| compound | case | method | remark | result |
|---|---|---|---|---|
| α-cristobalite SiO₂(101) with 4.9 Q³ silanols/nm² | C atom (in a molecule with no bond to the surface; bonded to 2 H, O and C; one of 3 alike) of intact adsorbed (3-aminopropyl)triethoxysilane, surface concentration Γ = 0.61 nm⁻² | r²SCAN ΔSCF on r²SCAN+rVV10 geometries | not checked against measurements | core-level C 1s binding-energy shift (relative to C bonded to 2 H, O and C in gaseous APTES) 0.47 eV; initial-state part of the C 1s shift (relative to C bonded to 2 H, O and C in gaseous APTES) 0.83 eV; final-state (screening) part of the C 1s shift (relative to C bonded to 2 H, O and C in gaseous APTES) -0.36 eV |
| amorphous InGaZnO4 | Ga atom (neighbours O at 1.78, 1.85 and 1.87 Å; H at 1.63 Å; nearest metal Zn at 2.87 Å; 1.63 Å from the defect) at an O vacancy holding one H (charge +1; as H on metal; the missing O was bonded to 2 In, 1 Ga and 1 Zn; nearest metals Ga at 1.7 Å, In at 2.4 Å, Zn at 2.6 Å, In at 2.8 Å and Zn at 3.2 Å) | r²SCAN ΔSCF | not checked against measurements; a learned potential made the glass; without the cell's charged background, about 0.2 eV higher per unit of positive charge | ΔBE(Ga 2p) relative to the Ga mean in the defect-free film 0.16 eV |